Calculated properties

[r2SCAN meta-GGA] Zn2Rh3Ge (P-3m1): permittivity at 633 nm (ε1) = 4.7, permittivity at 633 nm (ε2) = 18
[HSE06 hybrid DFT] Cr2XeF10 (P-1): calculated band gap = 2.6 eV